First-principles data

compound & space group & case & theory & result \\
\hline
BiSb$_5$Te$_9$ & Cm, No. 8 & 2D sheet, 2 layers thick & r2SCAN+D3(BJ) & hole mass (harmonic mean over directions) 0.535 m_e \\
Ge$_3$C & P$\bar{4}$m2, No. 115 & - & GFN1-xTB (tight binding) & density of states within about 0.4 eV of the Fermi level 0.084 states/eV per atom \\
MgCd$_2$S$_2$Se & Cm, No. 8 & ε$_{biaxial}$ = -2.4%, strain plane (11$\bar{2}$0) in the ordered-cell basis & DFT (PBEsol) & lattice constant a 7.006 Å; lattice constant b 4.249 Å; lattice constant c 9.888 Å \\
TiAlN$_2$(11$\bar{2}$0) surface & P3m1, No. 156 & d$_{slab}$ = 6.3 Å & DFT (r2SCAN) & electron affinity 2.9 eV \\